Computed values

Within r2SCAN, tetragonal ScInN₂ (#129) (-1.5% biaxial strain parallel to (001)) is found to have a strain perpendicular to the (001) plane of 1.289 %. Within r2SCAN, tetragonal BaNiPF (#129) (-0.8% biaxial strain parallel to (001)) is found to have a strain perpendicular to the (001) plane of 0.829 %.